Simulation summary

Compound; Space group; System; Functional; Average nearest-neighbor distance [angstrom]; Vertical distance between the film's topmost and bottommost nuclei [angstrom]; Shortest interatomic contact [angstrom]
LiZnN; F-43m; (110) surface, 5.2 Å film; GGA-PBE; 2.060; 3.971; 1.989
(010)-oriented Pt₂SSe₂Te surface; Cm, monoclinic; thickness t = 5.7 Å; GGA-PBEsol; 2.402; 3.765; 2.263